Simulation summary

monoclinic zirconia, defect pair of a niobium atom occupying a zirconium lattice site and interstitial oxygen (Nb_Zr–O_i), charge 0, spin 1/2, about C1 symmetry, nucleus: O with 3 Zr at 2.06 to 2.12 Å, 4.41 Å from the atom with the most spin by HSE06 (remark: this charge is never the stable one) → principal ¹⁷O hyperfine value (smallest in size) -2.28 MHz, principal ¹⁷O hyperfine value (middle in size) -2.42 MHz, principal ¹⁷O hyperfine value (largest in size) -11.5 MHz, core-polarization part of the isotropic ¹⁷O hyperfine coupling 2.38 MHz
monoclinic hafnium oxide, defect pair of a nitrogen atom occupying an oxygen lattice site and a titanium atom occupying a hafnium lattice site (N_O–Ti_Hf), charge 0, spin 1/2, on the O site with 3 Hf at a mean 2.08 Å, about C1 symmetry, nucleus: O with 3 Hf at 2.13 to 2.22 Å and 1 Ti at 2.29 Å, 2.89 Å from the atom with the most spin by HSE06 (remark: this charge is never the stable one) → principal ¹⁷O hyperfine value (smallest in size) -4.84 MHz, principal ¹⁷O hyperfine value (middle in size) -4.93 MHz, principal ¹⁷O hyperfine value (largest in size) -13.9 MHz, core-polarization part of the isotropic ¹⁷O hyperfine coupling 2.19 MHz
alpha-alumina, defect pair of a silicon atom occupying an aluminum lattice site and a zinc atom occupying an aluminum lattice site (Si_Al–Zn_Al), charge +1, spin 1/2, about C1 symmetry, nucleus: O with 3 Al at 1.86 to 1.95 Å and 1 Zn at 2.07 Å, with the most spin by HSE06 → principal ¹⁷O hyperfine value (smallest in size) 6.68 MHz, principal ¹⁷O hyperfine value (middle in size) 6.76 MHz, principal ¹⁷O hyperfine value (largest in size) -95.2 MHz, core-polarization part of the isotropic ¹⁷O hyperfine coupling 28.4 MHz
anatase titanium dioxide, chromium atom occupying a titanium lattice site (Cr_Ti), charge +2, spin 1, about Cs symmetry, nucleus: O with 1 Cr at 1.87 Å and 2 Ti at 2.00 to 2.01 Å, 1.87 Å from the atom with the most spin, mean of 2 alike by HSE06 (remark: a lower, rearranged state exists; the ground state is unsure) → principal ¹⁷O hyperfine value (smallest in size) -2.84 MHz, principal ¹⁷O hyperfine value (middle in size) 2.91 MHz, principal ¹⁷O hyperfine value (largest in size) -15.6 MHz, core-polarization part of the isotropic ¹⁷O hyperfine coupling 4.84 MHz
zircon-type hafnium silicate, defect pair of an aluminum atom occupying a silicon lattice site and a vacancy on the oxygen sublattice (Al_Si–V_O), charge 0, spin 1/2, about Cs symmetry, nucleus: O with 1 Al at 1.72 Å and 2 Hf at 2.04 to 2.20 Å, 1.72 Å from the atom with the most spin, mean of 2 alike by HSE06 → principal ¹⁷O hyperfine value (smallest in size) -10.6 MHz, principal ¹⁷O hyperfine value (middle in size) -10.8 MHz, principal ¹⁷O hyperfine value (largest in size) -22.0 MHz, core-polarization part of the isotropic ¹⁷O hyperfine coupling 2.76 MHz
A-lanthanum oxide, copper atom occupying a lanthanum lattice site (Cu_La), charge +1, spin 1/2, about C1 symmetry, nucleus: O with 5 La at 2.68 to 2.81 Å and 2 O at 2.92 to 2.98 Å, with the most spin by HSE06 (remark: a lower, rearranged state exists) → principal ¹⁷O hyperfine value (smallest in size) 87.2 MHz, principal ¹⁷O hyperfine value (middle in size) 87.9 MHz, principal ¹⁷O hyperfine value (largest in size) -295 MHz, core-polarization part of the isotropic ¹⁷O hyperfine coupling 110 MHz
alpha-quartz germanium dioxide (space group P3121, trigonal), defect pair of an aluminum atom occupying a germanium lattice site and a silicon atom occupying a germanium lattice site (Al_Ge–Si_Ge), charge +1, spin 1, about C1 symmetry, nucleus: O with 1 Si at 1.70 Å and 1 Al at 1.82 Å, 2.87 Å from the atom with the most spin by HSE06 → principal ¹⁷O hyperfine value (smallest in size) 34.7 MHz, principal ¹⁷O hyperfine value (middle in size) 35.3 MHz, principal ¹⁷O hyperfine value (largest in size) -141 MHz, core-polarization part of the isotropic ¹⁷O hyperfine coupling 49.1 MHz
beta-gallium oxide (space group C2/m, monoclinic), defect pair of a beryllium atom occupying a gallium lattice site and a hafnium atom occupying a gallium lattice site (Be_Ga–Hf_Ga), charge +1, spin 1/2, on the Ga site with 4 O at a mean 1.84 Å and the Ga site with 6 O at a mean 2.00 Å, about C1 symmetry, nucleus: O with 1 Be at 1.87 Å and 2 Ga at 2.11 Å, with the most spin by HSE06 → principal ¹⁷O hyperfine value (smallest in size) 80.1 MHz, principal ¹⁷O hyperfine value (middle in size) 81.1 MHz, principal ¹⁷O hyperfine value (largest in size) -319 MHz, core-polarization part of the isotropic ¹⁷O hyperfine coupling 114 MHz
tetragonal SrTiO3 (space group I4/mcm), Tc on Ti's site, charge 0, spin 3/2, about C1 symmetry, nucleus: O with 1 Ti at 1.92 Å, 1 Tc at 1.99 Å and 3 Sr at 2.71 to 2.78 Å, 1.99 Å from the atom with the most spin, mean of 2 alike by HSE06 (remark: some of the distortion may be the host's own) → principal ¹⁷O hyperfine value (smallest in size) -1.47 MHz, principal ¹⁷O hyperfine value (middle in size) -1.71 MHz, principal ¹⁷O hyperfine value (largest in size) 4.71 MHz, core-polarization part of the isotropic ¹⁷O hyperfine coupling 2.53 MHz
HfZrO4 (space group Pc), Mn on Hf's site, polar orthorhombic phase, Hf and Zr in alternate (001) planes, charge +1, spin 2, about C1 symmetry, nucleus: O with 2 Hf at 2.01 to 2.23 Å and 1 Zr at 2.16 Å, 4.01 Å from the atom with the most spin by HSE06 (remark: a state with opposed spins is lower; the ground state is unsure) → principal ¹⁷O hyperfine value (smallest in size) -0.10 MHz, principal ¹⁷O hyperfine value (middle in size) -0.16 MHz, principal ¹⁷O hyperfine value (largest in size) -6.83 MHz, core-polarization part of the isotropic ¹⁷O hyperfine coupling 1.76 MHz
quartz (silica) (space group P3221, trigonal), defect pair of a tin atom occupying a silicon lattice site and sodium at an interstitial site (Sn_Si–Na_i), charge 0, spin 1/2, about C1 symmetry, nucleus: O with 1 Si at 1.59 Å and 1 Sn at 1.99 Å, 1.99 Å from the atom with the most spin by HSE06 → principal ¹⁷O hyperfine value (smallest in size) -71.2 MHz, principal ¹⁷O hyperfine value (middle in size) -71.4 MHz, principal ¹⁷O hyperfine value (largest in size) -154 MHz, core-polarization part of the isotropic ¹⁷O hyperfine coupling 22.1 MHz
rock-salt magnesium oxide, defect pair of a boron atom occupying a magnesium lattice site and a vacancy on the magnesium sublattice (B_Mg–V_Mg), charge 0, spin 1/2, about Cs symmetry, nucleus: O with 6 Mg at 2.08 to 2.14 Å, 2.93 Å from the atom with the most spin, mean of 2 alike by HSE06 (remark: HSE06, which gave the structure, may spread the hole too far) → principal ¹⁷O hyperfine value (smallest in size) 2.96 MHz, principal ¹⁷O hyperfine value (middle in size) 2.99 MHz, principal ¹⁷O hyperfine value (largest in size) -12.1 MHz, core-polarization part of the isotropic ¹⁷O hyperfine coupling 4.01 MHz